First-principles data

With transition-state theory on rev-vdW-DF2//r²SCAN+rVV10, we obtain for the reaction O-H* + HfCl4 → O-HfCl3* + HCl on amorphous SiO₂ with 4.1 OH per 100 Å² of surface (1.45 nm² cell, gas at 10 Pa) (remark: not checked against measurements; one patch of a glass that a learned potential made; the slab has a lower form) an Ea,des of the gaseous product at 250 °C (Arrhenius) of 0.32 eV and a log10 k_des (k_des in s⁻¹) for the gaseous product at 250 °C of 12.6.